First-principles data

transition-state theory on HSE06-D3(BJ)//r2SCAN+rVV10 predicts that the reaction O-H* + B2H6 → O-BH2* + BH3* + H2 (with further changes of bonds) on amorphous SiO₂ with 4.1 OH/nm² (1.45 nm² periodic slab, gas held at 10 Pa) (remark: r2SCAN+rVV10 missed its lab check on sticking probabilities; one patch of a glass that a learned potential made; other bonds change too; the slab has a lower form) has a log10 of the net rate per site in s⁻¹, ignoring competing reactions (150 °C) of -5.8, a log10 of the net rate per site in s⁻¹, ignoring competing reactions (250 °C) of -4.5, a log10 of the net rate per site in s⁻¹, ignoring competing reactions (350 °C) of -3.6 and a log10 of the net rate per site in s⁻¹, ignoring competing reactions (450 °C) of -3.0.
transition-state theory on r2SCAN+rVV10 predicts that the reaction Mo(CO)6 → Mo(CO)5* + CO* at a full inhibitor layer of benzaldehyde (bound by benzaldehyde → C7H5O* + ½ H2; 2.0 per nm²), less one molecule per cell, on W (110), bare (1.48 nm² periodic slab, gas held at 10 Pa) (remark: not checked against measurements; from a constrained structure, not a true saddle; with estimated vibrations) has a log10 of the net rate per site in s⁻¹, ignoring competing reactions (150 °C) of 4.2, a log10 of the net rate per site in s⁻¹, ignoring competing reactions (250 °C) of 4.2 and a log10 of the net rate per site in s⁻¹, ignoring competing reactions (350 °C) of 4.1.
transition-state theory on r2SCAN+rVV10 predicts that the reaction HfCp(NMe2)3 → Hf(C5H5)(NMe2)2* + NMe2* (HfCp(NMe2)3 = (cyclopentadienyl)tris(dimethylamido)hafnium) at a full inhibitor layer of acetic acid (bound by AcOH → C2H3O2* + ½ H2; 7.6 per nm²) on Ru (0001), bare (1.57 nm² periodic slab, gas held at 10 Pa) (remark: not checked against measurements; a structure isn't fully relaxed; a surface atom is drawn up, over an unknown barrier; from a constrained structure, not a true saddle; the final products' energy is unknown; with estimated vibrations) has a log10 of the net rate per site in s⁻¹, ignoring competing reactions (150 °C) of -85.5, a log10 of the net rate per site in s⁻¹, ignoring competing reactions (250 °C) of -70.5 and a log10 of the net rate per site in s⁻¹, ignoring competing reactions (350 °C) of -60.2.
transition-state theory on optB88-vdW//r2SCAN+rVV10 predicts that the reaction Mo(NtBu)2(NMe2)2 → Mo(NtBu)2(NMe2)* + NMe2* (Mo(NtBu)2(NMe2)2 = bis(tert-butylimido)bis(dimethylamido)molybdenum) at a full inhibitor layer of aniline (bound by aniline → C6H6N* + ½ H2; 2.6 per nm²), less one molecule per cell, on Mo (110), bare (1.54 nm² periodic slab, gas held at 10 Pa) (remark: not checked against measurements; a product has no bond to the surface, and might desorb; an unconfirmed saddle; the product can fall back, so it assumes a further step that takes 1 s; with estimated vibrations) has a log10 of the net rate per site in s⁻¹, ignoring competing reactions (150 °C) of -4.9, a log10 of the net rate per site in s⁻¹, ignoring competing reactions (250 °C) of -7.7 and a log10 of the net rate per site in s⁻¹, ignoring competing reactions (350 °C) of -9.6.
transition-state theory on ωB97M-V//r2SCAN+rVV10 gives the reaction O-H* + MoCp2H2 → O-MoH(C5H5)2* + H2 (MoCp2H2 = bis(cyclopentadienyl)dihydridomolybdenum) on β-Si₃N₄(0001) surface with OH and NH densities of 6.0 and 6.0 nm⁻², respectively (1.50 nm² periodic slab, gas held at 10 Pa) (remark: r2SCAN+rVV10 missed its lab check on sticking probabilities; the slab has a lower form; with estimated vibrations) a log10 of the net rate per site in s⁻¹, ignoring competing reactions (150 °C) of -11.4, a log10 of the net rate per site in s⁻¹, ignoring competing reactions (250 °C) of -9.3, a log10 of the net rate per site in s⁻¹, ignoring competing reactions (350 °C) of -7.8 and a log10 of the net rate per site in s⁻¹, ignoring competing reactions (450 °C) of -6.7.
transition-state theory on rev-vdW-DF2//r2SCAN+rVV10 gives the reaction [C6H6N]* + HfCl4 → Cl* + [C6H6N]HfCl3 at a full inhibitor layer of aniline (bound by aniline + OH* → C6H6N* + H2O; 4.5 per nm²) on amorphous Al₂O₃ with 7.2 OH/nm² (1.11 nm² periodic slab, gas held at 10 Pa) (remark: not checked against measurements; from a constrained structure, not a true saddle; one patch of a glass that a learned potential made; the constraint may raise the top; the slab has a lower form; the true top may be higher; with estimated vibrations) a log10 of the net rate per site in s⁻¹, ignoring competing reactions (150 °C) of -25.4, a log10 of the net rate per site in s⁻¹, ignoring competing reactions (250 °C) of -20.6 and a log10 of the net rate per site in s⁻¹, ignoring competing reactions (350 °C) of -17.3.
transition-state theory on optB88-vdW//r2SCAN+rVV10 gives the reaction O-H* + Ru(tmm)(CO)3 → O-Ru(CO)3(tmm·H)* (Ru(tmm)(CO)3 = tricarbonyl(trimethylenemethane)ruthenium) at a full inhibitor layer of bis(dimethylamino)dimethylsilane (bound by SiMe2(NMe2)2 + H* → SiC4H12N* + C2H7N; 2.3 per nm²), less one molecule per cell, on hydroxylated m-ZrO₂(1̄11) with 4.5 × 10¹⁴ bridging OH/cm² (1.33 nm² periodic slab, gas held at 10 Pa) (remark: not checked against measurements; the product can fall back, so it assumes a further step that takes 1 s; with estimated vibrations) a log10 of the net rate per site in s⁻¹, ignoring competing reactions (150 °C) of -7.6, a log10 of the net rate per site in s⁻¹, ignoring competing reactions (250 °C) of -8.5 and a log10 of the net rate per site in s⁻¹, ignoring competing reactions (350 °C) of -9.3.
transition-state theory on optB88-vdW//r2SCAN+rVV10 predicts that the reaction O-H* + Hf(NMe2)4 → O-Hf(NMe2)3* + HNMe2 (Hf(NMe2)4 = tetrakis(dimethylamido)hafnium) at a full inhibitor layer of pyrrole (bound by pyrrole + OH* → C4H4N* + H2O; 3.3 per nm²) on amorphous HfO₂ with 6.7 OH/nm² (1.19 nm² periodic slab, gas held at 10 Pa) (remark: not checked against measurements; an unconfirmed saddle; one patch of a glass that a learned potential made; with estimated vibrations) has a log10 of the net rate per site in s⁻¹, ignoring competing reactions (150 °C) of -5.0, a log10 of the net rate per site in s⁻¹, ignoring competing reactions (250 °C) of -5.5 and a log10 of the net rate per site in s⁻¹, ignoring competing reactions (350 °C) of -5.8.